| Formula | Symmetry | Case | Method | Remark | Result |
|---|---|---|---|---|---|
| Si$_{2}$Y | P6/mmm | Li substitutional on Si, 2.78% Li-doped | DFT (PBEsol) | - | density of states within about 0.4 eV of the Fermi energy 0.517 states/eV per atom |
| Nb3MoRu2 | P4/mmm | neutral Nb-on-Ru antisite, 24-atom cell | DFT (r2SCAN) | - | density of states within about 0.4 eV of the Fermi energy 0.585 states/eV per atom |
| TaCoAl5 | P4/mmm | neutral Ta vacancy, 28-atom cell | SCAN+rVV10 | - | density of states within about 0.4 eV of the Fermi energy 0.378 states/eV per atom |
| P$_{3}$SeTe$_{4}$Y$_{8}$ | R$\bar{3}$m | La substitutional on Y (next to 3 P and 3 Te), 1/16 substitution | HISS | - | density of states within about 0.4 eV of the Fermi energy 0.307 states/eV per atom |
| Ni2AgCu3 | P4/mmm | - | hybrid DFT (HSE06) | - | density of states within about 0.4 eV of the Fermi energy 0.456 states/eV per atom |
| CrFeGaMn | F$\bar{4}$3m | - | DFT (LDA) | - | density of states within about 0.4 eV of the Fermi energy 1.032 states/eV per atom |
| BiCu$_{7}$O$_{12}$ | Im$\bar{3}$ | - | DFT (LDA) | - | density of states within about 0.4 eV of the Fermi energy 0.472 states/eV per atom |
| Pd15AuSn4 | P4/mmm | neutral Pd-on-Sn antisite (site 2 of 2), 40-atom cell | DFT (r2SCAN) | - | density of states within about 0.4 eV of the Fermi energy 0.740 states/eV per atom |
| BPd$_{2}$ | Pnnm | Zn substitutional on Pd, 1/16 substitution | optB88-vdW | - | density of states within about 0.4 eV of the Fermi energy 0.250 states/eV per atom |
| Mg$_{4}$PdZn$_{2}$ | R$\bar{3}$m | Mn substitutional on Mg (7-fold site), 1/16 substitution | DFT (r2SCAN) | - | density of states within about 0.4 eV of the Fermi energy 0.330 states/eV per atom; spin polarization P close to the Fermi level -7.36 %; total magnetization of the cell 4.186 μ_B; highest spin moment of any atom 4.210 μ_B |
| MoN$_{4}$Ti$_{3}$ | C2/m | - | DFT (r2SCAN) | - | density of states within about 0.4 eV of the Fermi energy 0.478 states/eV per atom |
| Mo$_{2}$S$_{6}$Ti | Cm | Sb substitutional on Mo (site 2 of 2), 1/6 substitution | rVV10 | - | density of states within about 0.4 eV of the Fermi energy 0.393 states/eV per atom |
| Pd$_{4}$Sb$_{3}$SnSr$_{2}$ | P$\bar{4}$m2 | neutral O at an interstitial site, simulation box of 30 atoms | MS-B86bl | - | density of states within about 0.4 eV of the Fermi energy 0.448 states/eV per atom |
| Mn4NiAuN2 | P-6m2 | Pd substituting for Ni, 1 in 4 | DFT (r2SCAN) | - | density of states within about 0.4 eV of the Fermi energy 0.551 states/eV per atom; spin polarization P close to the Fermi level -4.75 %; total magnetization of the cell 54.13 μ_B; highest spin moment of any atom 3.351 μ_B |
| Au4In5Sn3 | R3m | Cd substituting for In (site 1 of 5), 20% Cd | DFT (PBEsol) | - | density of states within about 0.4 eV of the Fermi energy 0.339 states/eV per atom |
| Co$_{4}$MoNb | P$\bar{3}$m1 | - | HSEsol | - | density of states within about 0.4 eV of the Fermi energy 0.544 states/eV per atom; spin polarization P close to the Fermi level -13.76 % |
| Ga$_{3}$MgPt$_{3}$ | R$\bar{3}$ | - | hybrid DFT (HSE06) | - | density of states within about 0.4 eV of the Fermi energy 0.216 states/eV per atom |
| CaPd2Zn2 | I4/mmm | neutral Pd vacancy (4-fold site), 30-atom cell | r2SCAN+SOC | - | density of states within about 0.4 eV of the Fermi energy 0.338 states/eV per atom |
| Ge$_{8}$Ni$_{7}$Pt | Cm | - | DFT (LDA) | - | density of states within about 0.4 eV of the Fermi energy 0.335 states/eV per atom |
| Au2Ag7Ga2 | C2/m | - | hybrid DFT (HSE06) | - | density of states within about 0.4 eV of the Fermi energy 0.227 states/eV per atom |
| In5AlAs6 | P-1 | neutral In-on-Al antisite, 48-atom cell | hybrid DFT (HSE06) | - | density of states within about 0.4 eV of the Fermi energy 0.433 states/eV per atom |
| Mo$_{2}$TaW$_{5}$ | Pbam | - | hybrid DFT (HSE06) | - | density of states within about 0.4 eV of the Fermi energy 0.335 states/eV per atom |
| Ca$_{2}$MgPt$_{4}$Si$_{3}$ | P$\bar{4}$m2 | - | HSE03 | - | density of states within about 0.4 eV of the Fermi energy 0.430 states/eV per atom |
| Cr$_{4}$MoPt | F$\bar{4}$3m | Fe substitutional on Cr, 1/16 substitution | DFT (LDA) | - | density of states within about 0.4 eV of the Fermi energy 0.943 states/eV per atom |
| rhombohedral BaBiO3 | R-3 | Zn substituting for Bi (site 2 of 2), 1 in 6 | DFT (PBEsol) | - | density of states within about 0.4 eV of the Fermi energy 0.088 states/eV per atom |
| Ca$_{3}$Cl$_{2}$Cu$_{2}$O$_{4}$ | I4/mmm | P substitutional on O, 25% P-doped | LAK | - | density of states within about 0.4 eV of the Fermi energy 0.326 states/eV per atom |
| P$_{2}$Pt$_{2}$SrY | P$\bar{3}$m1 | neutral Y vacancy, simulation box of 24 atoms | HISS | - | density of states within about 0.4 eV of the Fermi energy 0.387 states/eV per atom |
| CrS$_{6}$Sb$_{2}$ | P$\bar{1}$ | - | rVV10 | - | density of states within about 0.4 eV of the Fermi energy 0.351 states/eV per atom; highest spin moment of any atom 2.467 μ_B |
| Y2IrNi | Fm-3m | Ca substituting for Y, 1 in 16 | r2SCAN+rVV10+SOC | - | density of states within about 0.4 eV of the Fermi energy 0.518 states/eV per atom |
| Mo6PtAl | P-4m2 | neutral Mo-on-Al antisite, 32-atom cell | DFT (PBEsol) | - | density of states within about 0.4 eV of the Fermi energy 0.749 states/eV per atom |
| Au$_{6}$GaMg$_{5}$ | C2/m | neutral Ga on the Mg site (next to 8 Au, 2 Ga and 4 Mg), simulation box of 24 atoms | hybrid DFT (HSE06) | doubtful | density of states within about 0.4 eV of the Fermi energy 0.265 states/eV per atom |
| Ga$_{5}$NSr$_{6}$ | R$\bar{3}$c | neutral Sr vacancy, simulation box of 24 atoms | r2SCAN+D3(BJ) | - | density of states within about 0.4 eV of the Fermi energy 0.345 states/eV per atom |